Calculated properties

| compound | symmetry | system | functional | remark | electron mobility in the cell [cm²/Vs] | hole mobility in the cell [cm²/Vs] |
|---|---|---|---|---|---|---|
| cubic ordered Mg0.25Zn0.75Se | P-43m, cubic | light: 450, lifetime: 1, gap: HSE06, bands: semilocal | AMSET (on r²SCAN's bands) | - | 348.1 | 27.5 |
| tetragonal CuMg2InSe4 | I-42m, tetragonal | light: 638, lifetime: 1, gap: HSE06, bands: semilocal | AMSET (on r²SCAN's bands) | - | 381.7 | 12.7 |
| monoclinic CdZn2TeSe2 | Cc, monoclinic | - | AMSET (on r²SCAN's bands) | - | 548.7 | 46.2 |
| tetragonal Zn2SnSe4 | I-42m, tetragonal | light: 520, lifetime: 1, gap: G0W0, bands: semilocal | AMSET (on r²SCAN's bands) | - | 244.8 | 26.8 |
| YCdAsO | P4/nmm | light: lamp, lifetime: 1, gap: HSE06, bands: semilocal, shift: 0.3 | AMSET (on r²SCAN's bands) | with an input set by hand | 107.0 | 28.8 |
| tetragonal ordered CdSn0.5Ge0.5P2 | I-4, tetragonal | - | AMSET (on r²SCAN's bands) | - | 2639.5 | 234.6 |
| ZnGa2Al2As4S | R3m | light: 638, lifetime: 1, gap: HSE06, bands: semilocal | AMSET (on r²SCAN's bands) | - | 1322.2 | 201.8 |
| CdAlSbSe | Pmn21 | light: sun, lifetime: 1, gap: HSE06, bands: semilocal | AMSET (on r²SCAN's bands) | - | 676.2 | 138.4 |
| monoclinic PbCrO4 | P21/c, monoclinic | light: 405, lifetime: 1, gap: HSE06, bands: semilocal | AMSET (on r²SCAN's bands) | - | 1.9 | 2.9 |
| tetragonal Ba4P2S | I-42d, tetragonal | light: lamp, lifetime: 1, gap: HSE06, bands: semilocal | AMSET (on r²SCAN's bands) | - | 21.1 | 9.0 |
| tetragonal ordered Ga0.8Al0.2As | I-4m2, tetragonal | light: sun, lifetime: 1, gap: HSE06, bands: semilocal | AMSET (on r²SCAN's bands) | - | 4736.3 | 290.5 |
| CdZnSi2As4 | I-4 | light: 638, lifetime: 1, gap: HSE06, bands: semilocal | AMSET (on r²SCAN's bands) | - | 2771.1 | 272.9 |
| tetragonal ordered Cd0.5Zn0.5Te | P-4m2, tetragonal | light: sun, lifetime: 1, gap: HSE06, bands: semilocal | AMSET (on r²SCAN's bands) | - | 639.9 | 66.8 |
| MgHgZn2S4 | I-4 | light: 450, lifetime: 1, gap: HSE06, bands: semilocal | AMSET (on r²SCAN's bands) | - | 142.7 | 12.8 |
| orthorhombic ordered GaAs0.6P0.4 | Imm2, orthorhombic | light: lamp, lifetime: 1, gap: HSE06, bands: semilocal | AMSET (on r²SCAN's bands) | - | 4020.7 | 370.5 |
| tetragonal LiInGe2P4 | I-4, tetragonal | light: 520, lifetime: 1, gap: HSE06, bands: semilocal | AMSET (on r²SCAN's bands) | - | 696.4 | 117.9 |